{"formula": "Ti₃In₂Ga", "sg": "Cmmm", "xc": "r²SCAN", "N_3d(E_F) of Ti in states/(eV·Ti atom)": 0.85, "N_5s(E_F) of In in states/(eV·In atom)": 0.007, "N_5p(E_F) of In in states/(eV·In atom)": 0.14, "N_4s(E_F) of Ga in states/(eV·Ga atom)": 0.010, "N_4p(E_F) of Ga in states/(eV·Ga atom)": 0.14}
{"formula": "TaZn₃", "sg": "Pm-3m", "xc": "r²SCAN", "N_5d(E_F) of Ta in states/(eV·Ta atom)": 0.85, "N_3d(E_F) of Zn in states/(eV·Zn atom)": 0.012}
{"formula": "Ti₄C₂ON", "sg": "P2/m", "xc": "r²SCAN", "N_3d(E_F) of Ti in states/(eV·Ti atom)": 0.62, "N_2p(E_F) of C in states/(eV·C atom)": 0.076, "N_2p(E_F) of O in states/(eV·O atom)": 0.095, "N_2p(E_F) of N in states/(eV·N atom)": 0.10}
{"formula": "HfCoRhZn", "sg": "F-43m", "xc": "r²SCAN", "N_5d(E_F) of Hf in states/(eV·Hf atom)": 0.32, "N_3d(E_F) of Co in states/(eV·Co atom)": 0.24, "N_4d(E_F) of Rh in states/(eV·Rh atom)": 0.18, "N_3d(E_F) of Zn in states/(eV·Zn atom)": 0.008}
{"formula": "Pd₂Pt₄In₂B", "sg": "I4/mmm", "xc": "r²SCAN", "N_4d(E_F) of Pd in states/(eV·Pd atom)": 0.30, "N_5d(E_F) of Pt in states/(eV·Pt atom)": 0.21, "N_5s(E_F) of In in states/(eV·In atom)": 0.030, "N_5p(E_F) of In in states/(eV·In atom)": 0.30, "N_2p(E_F) of B in states/(eV·B atom)": 0.15}
{"formula": "Ca₂YHfSb₄", "sg": "P2/m", "xc": "r2SCAN+rVV10", "N_3d(E_F) of Ca in states/(eV·Ca atom)": 0.15, "N_4d(E_F) of Y in states/(eV·Y atom)": 0.18, "N_5d(E_F) of Hf in states/(eV·Hf atom)": 0.18, "N_5s(E_F) of Sb in states/(eV·Sb atom)": 0.004, "N_5p(E_F) of Sb in states/(eV·Sb atom)": 0.39}
{"formula": "CrMn₂CuN", "sg": "P-4m2", "xc": "r²SCAN", "N_3d(E_F) of Cr in states/(eV·Cr atom)": 0.50, "N_3d(E_F) of Mn in states/(eV·Mn atom)": 0.35, "N_3d(E_F) of Cu in states/(eV·Cu atom)": 0.090, "N_2p(E_F) of N in states/(eV·N atom)": 0.044}
{"formula": "Ca₂Pt₃Ge₅", "sg": "Ibam", "xc": "r²SCAN", "N_3d(E_F) of Ca in states/(eV·Ca atom)": 0.22, "N_5d(E_F) of Pt in states/(eV·Pt atom)": 0.20, "N_4s(E_F) of Ge in states/(eV·Ge atom)": 0.056, "N_4p(E_F) of Ge in states/(eV·Ge atom)": 0.30}
{"formula": "HfNbSn", "sg": "I4mm", "xc": "r²SCAN", "N_5d(E_F) of Hf in states/(eV·Hf atom)": 0.51, "N_4d(E_F) of Nb in states/(eV·Nb atom)": 0.89, "N_5s(E_F) of Sn in states/(eV·Sn atom)": 0.019, "N_5p(E_F) of Sn in states/(eV·Sn atom)": 0.057}
{"formula": "YRuAl", "sg": "Pnma", "xc": "r²SCAN", "N_4d(E_F) of Y in states/(eV·Y atom)": 0.51, "N_4d(E_F) of Ru in states/(eV·Ru atom)": 0.67, "N_3p(E_F) of Al in states/(eV·Al atom)": 0.50}
{"formula": "ScTi₂Pt₂In₃", "sg": "Amm2", "xc": "r²SCAN", "N_3d(E_F) of Sc in states/(eV·Sc atom)": 0.36, "N_3d(E_F) of Ti in states/(eV·Ti atom)": 1.05, "N_5d(E_F) of Pt in states/(eV·Pt atom)": 0.24, "N_5s(E_F) of In in states/(eV·In atom)": 0.036, "N_5p(E_F) of In in states/(eV·In atom)": 0.15}
{"formula": "Ag₃Au₇Al₂", "sg": "P-1", "xc": "r²SCAN", "N_4d(E_F) of Ag in states/(eV·Ag atom)": 0.044, "N_5d(E_F) of Au in states/(eV·Au atom)": 0.080, "N_3p(E_F) of Al in states/(eV·Al atom)": 0.41}
{"formula": "Y₂Au₅Ga₃", "sg": "Cmc2₁", "xc": "r²SCAN", "N_4d(E_F) of Y in states/(eV·Y atom)": 0.66, "N_5d(E_F) of Au in states/(eV·Au atom)": 0.10, "N_4s(E_F) of Ga in states/(eV·Ga atom)": 0.060, "N_4p(E_F) of Ga in states/(eV·Ga atom)": 0.48}
{"formula": "VCrAl", "sg": "P3m1", "xc": "r²SCAN", "N_3d(E_F) of V in states/(eV·V atom)": 0.58, "N_3d(E_F) of Cr in states/(eV·Cr atom)": 0.44, "N_3p(E_F) of Al in states/(eV·Al atom)": 0.085}
{"formula": "Cu₃MnO₆", "sg": "Cmmm", "xc": "r2SCAN+U", "N_3d(E_F) of Cu in states/(eV·Cu atom)": 0.14, "N_3d(E_F) of Mn in states/(eV·Mn atom)": 0.21, "N_2p(E_F) of O in states/(eV·O atom)": 0.20}
{"formula": "CaYGa₃", "sg": "Cmcm", "xc": "r²SCAN", "N_3d(E_F) of Ca in states/(eV·Ca atom)": 0.42, "N_4d(E_F) of Y in states/(eV·Y atom)": 0.96, "N_4s(E_F) of Ga in states/(eV·Ga atom)": 0.015, "N_4p(E_F) of Ga in states/(eV·Ga atom)": 0.44}
{"formula": "V₄Rh₃Ir", "sg": "Pmc2₁", "xc": "r²SCAN", "N_3d(E_F) of V in states/(eV·V atom)": 0.60, "N_4d(E_F) of Rh in states/(eV·Rh atom)": 0.16, "N_5d(E_F) of Ir in states/(eV·Ir atom)": 0.13}
{"formula": "CaMg2Zn", "sg": "Cmcm", "xc": "r²SCAN", "N_3d(E_F) of Ca in states/(eV·Ca atom)": 0.67, "N_3d(E_F) of Zn in states/(eV·Zn atom)": 0.004}
{"formula": "BaYS₂", "sg": "R3m", "xc": "r2SCAN+rVV10", "N_5d(E_F) of Ba in states/(eV·Ba atom)": 1.00, "N_4d(E_F) of Y in states/(eV·Y atom)": 0.83, "N_3p(E_F) of S in states/(eV·S atom)": 0.056}
{"formula": "BaPt6Ga4", "sg": "P-6m2", "xc": "r²SCAN", "N_5d(E_F) of Ba in states/(eV·Ba atom)": 0.57, "N_5d(E_F) of Pt in states/(eV·Pt atom)": 0.36, "N_4s(E_F) of Ga in states/(eV·Ga atom)": 0.081, "N_4p(E_F) of Ga in states/(eV·Ga atom)": 0.36}
{"formula": "Ag₃CrF₈", "sg": "C222", "xc": "r2SCAN+U", "N_4d(E_F) of Ag in states/(eV·Ag atom)": 0.21, "N_3d(E_F) of Cr in states/(eV·Cr atom)": 0.22, "N_2p(E_F) of F in states/(eV·F atom)": 0.048}
{"formula": "ScMn₁₀Si₂", "sg": "Cmcm", "xc": "r²SCAN", "N_3d(E_F) of Sc in states/(eV·Sc atom)": 0.84, "N_3d(E_F) of Mn in states/(eV·Mn atom)": 0.69, "N_3p(E_F) of Si in states/(eV·Si atom)": 0.18}
{"formula": "MgAu₄Zn₂Sn", "sg": "R-3m", "xc": "r²SCAN", "N_5d(E_F) of Au in states/(eV·Au atom)": 0.070, "N_3d(E_F) of Zn in states/(eV·Zn atom)": 0.006, "N_5s(E_F) of Sn in states/(eV·Sn atom)": 0.077, "N_5p(E_F) of Sn in states/(eV·Sn atom)": 0.53}
{"formula": "Ag₆Sn", "sg": "R-3m", "xc": "r²SCAN", "N_4d(E_F) of Ag in states/(eV·Ag atom)": 0.043, "N_5s(E_F) of Sn in states/(eV·Sn atom)": 0.073, "N_5p(E_F) of Sn in states/(eV·Sn atom)": 0.57}
{"formula": "Sc₅Ir₆Sn", "sg": "Immm", "xc": "r²SCAN", "N_3d(E_F) of Sc in states/(eV·Sc atom)": 0.12, "N_5d(E_F) of Ir in states/(eV·Ir atom)": 0.42, "N_5s(E_F) of Sn in states/(eV·Sn atom)": 0.042, "N_5p(E_F) of Sn in states/(eV·Sn atom)": 0.17}
{"formula": "Ca5LaGa6", "sg": "Cmmm", "xc": "r²SCAN", "N_3d(E_F) of Ca in states/(eV·Ca atom)": 0.31, "N_5d(E_F) of La in states/(eV·La atom)": 0.74, "N_4f(E_F) of La in states/(eV·La atom)": 0.11, "N_4s(E_F) of Ga in states/(eV·Ga atom)": 0.041, "N_4p(E_F) of Ga in states/(eV·Ga atom)": 0.48}
{"formula": "LaAuSn2", "sg": "P21/m", "xc": "r²SCAN", "N_5d(E_F) of La in states/(eV·La atom)": 0.30, "N_4f(E_F) of La in states/(eV·La atom)": 0.051, "N_5d(E_F) of Au in states/(eV·Au atom)": 0.044, "N_5s(E_F) of Sn in states/(eV·Sn atom)": 0.029, "N_5p(E_F) of Sn in states/(eV·Sn atom)": 0.12}
{"formula": "YRu₂IrB", "sg": "P4/mmm", "xc": "r²SCAN", "N_4d(E_F) of Y in states/(eV·Y atom)": 0.26, "N_4d(E_F) of Ru in states/(eV·Ru atom)": 0.77, "N_5d(E_F) of Ir in states/(eV·Ir atom)": 0.43, "N_2p(E_F) of B in states/(eV·B atom)": 0.14}
{"formula": "BaAgBi₂", "sg": "P4/nmm", "xc": "r2SCAN+rVV10", "N_5d(E_F) of Ba in states/(eV·Ba atom)": 0.49, "N_4d(E_F) of Ag in states/(eV·Ag atom)": 0.13, "N_6s(E_F) of Bi in states/(eV·Bi atom)": 0.017, "N_6p(E_F) of Bi in states/(eV·Bi atom)": 0.82}
{"formula": "Ca₂Rh₃Cu", "sg": "R-3m", "xc": "r²SCAN", "N_3d(E_F) of Ca in states/(eV·Ca atom)": 0.11, "N_4d(E_F) of Rh in states/(eV·Rh atom)": 1.05, "N_3d(E_F) of Cu in states/(eV·Cu atom)": 0.18}
{"formula": "Y₄Fe₃In₁₆", "sg": "P4/mmm", "xc": "r²SCAN", "N_4d(E_F) of Y in states/(eV·Y atom)": 0.43, "N_3d(E_F) of Fe in states/(eV·Fe atom)": 0.98, "N_5s(E_F) of In in states/(eV·In atom)": 0.063, "N_5p(E_F) of In in states/(eV·In atom)": 0.20}
{"formula": "La₄PdIn", "sg": "C2/c", "xc": "r²SCAN", "N_5d(E_F) of La in states/(eV·La atom)": 0.90, "N_4f(E_F) of La in states/(eV·La atom)": 0.092, "N_4d(E_F) of Pd in states/(eV·Pd atom)": 0.17, "N_5s(E_F) of In in states/(eV·In atom)": 0.029, "N_5p(E_F) of In in states/(eV·In atom)": 0.47}